DFT results

- Na$_2$NiO$_2$ [R$\bar{3}$m]: GGA-PBEsol lowest optical phonon frequency at Γ (imaginary shown as negative) 117.7 cm^-1
- BiInO$_3$ [Pna2$_1$], under biaxial strain of +1.5% in the (010) plane: r²SCAN lowest optical phonon frequency at Γ (imaginary shown as negative) 58.62 cm^-1
- Nb$_2$CuCS$_2$ [P3m1]: SevenNet-0 (machine-learned potential) lowest optical phonon frequency at Γ (imaginary shown as negative) 78.51 cm^-1
- Mo$_8$Al$_3$B [P422]: GGA-PBEsol lowest optical phonon frequency at Γ (imaginary shown as negative) 100.3 cm^-1
- Sn$_2$TiS$_2$Se$_4$ [P$\bar{3}$m1], +3% equibiaxial strain in (0001), other strain components zero: MACE-MPA-0+D3(BJ) (machine-learned potential) lowest optical phonon frequency at Γ (imaginary shown as negative) -44.88 cm^-1
- Cu$_2$ZnGeTe$_3$S [Cm]: r²SCAN lowest optical phonon frequency at Γ (imaginary shown as negative) 59.29 cm^-1
- KSnFI$_2$ [P2$_1$/m], under biaxial strain of -1.5% in the (001) plane: SevenNet-l3i5+D3(BJ) (machine-learned potential) (remark: doubtful: it relaxed to a cell whose proportions differ from the given one's by over 8%) lowest optical phonon frequency at Γ (imaginary shown as negative) 27.84 cm^-1
- MgCu$_2$Sn [P4/mmm]: PET-OMAD-S (machine-learned potential) lowest optical phonon frequency at Γ (imaginary shown as negative) 59.37 cm^-1
- BeAg2SnTe3Se [P1]: GGA-PBEsol lowest optical phonon frequency at Γ (imaginary shown as negative) 30.48 cm^-1
- Cd4S2SeTe [R3m], +1.5% uniaxial strain along [1-100], other dimensions held: Stillinger-Weber (force field) lowest optical phonon frequency at Γ (imaginary shown as negative) 47.03 cm^-1
- SnSb$_2$S$_2$Te$_2$ [R3m], +2.4% [1$\bar{1}$00] uniaxial strain, lateral dimensions fixed: r2SCAN+rVV10 lowest optical phonon frequency at Γ (imaginary shown as negative) 25.61 cm^-1
- InSbGeSe$_4$ [R3m]: r2SCAN+rVV10 lowest optical phonon frequency at Γ (imaginary shown as negative) 16.75 cm^-1
- Ta2Nb2Pt [Cm], +2.4% uniaxial strain along [010]: SevenNet-l3i5 (machine-learned potential) lowest optical phonon frequency at Γ (imaginary shown as negative) 85.27 cm^-1
- Pd$_5$Zn [P$\bar{6}$2m]: PET-MAD-S 1.6 (machine-learned potential) lowest optical phonon frequency at Γ (imaginary shown as negative) 80.53 cm^-1
- SiH3I [Pmn21], at 4.5 GPa: HSE06+D3 lowest optical phonon frequency at Γ (imaginary shown as negative) 58.71 cm^-1
- Hf$_2$SnN [R3m]: PET-OMat-S (machine-learned potential) lowest optical phonon frequency at Γ (imaginary shown as negative) 84.08 cm^-1
- TiNbSe$_4$ [P2/m]: rVV10 lowest optical phonon frequency at Γ (imaginary shown as negative) 99.54 cm^-1
- Zr$_2$TiAu [P4/mmm], +1.6% equibiaxial strain in (100), other strain components zero: EAM (force field) lowest optical phonon frequency at Γ (imaginary shown as negative) 63.37 cm^-1
- TaAl$_3$ [Pm$\bar{3}$m]: GGA-PBEsol lowest optical phonon frequency at Γ (imaginary shown as negative) 198.4 cm^-1
- ScAgZnAl [F$\bar{4}$3m]: GGA-PBEsol lowest optical phonon frequency at Γ (imaginary shown as negative) 121.0 cm^-1
- MgLaNi2Bi2 [P-3m1]: HSE lowest optical phonon frequency at Γ (imaginary shown as negative) 57.93 cm^-1
- SnSiO4 [Cmmm]: GGA-PBEsol lowest optical phonon frequency at Γ (imaginary shown as negative) 135.1 cm^-1, mean phonon thermal conductivity κ$_{ph}$ at a temperature of 300 K 30.58 W/m-K, average lattice thermal conductivity of the isotopically pure crystal at 300 K 31.86 W/m-K
- La2Ag4ZnIn3 [Amm2], +2.25% shear strain between [100] and [010]: r²SCAN lowest optical phonon frequency at Γ (imaginary shown as negative) 22.26 cm^-1
- Ga$_5$AlP$_4$As$_2$ [P3m1], +2% [11$\bar{2}$0] uniaxial strain, lateral dimensions fixed: r²SCAN lowest optical phonon frequency at Γ (imaginary shown as negative) 44.94 cm^-1